Calculated properties

trigonal LaH₂I [P3̄m1], point defect Y_La, 5.56% Y-doped
functional: HSE06+D3
lattice constant a: 4.072 Å
lattice constant c: 11.47 Å
mean distance from the doped site to its 7 nearest neighbours: 2.360 Å
change in volume per atom: -1.065 %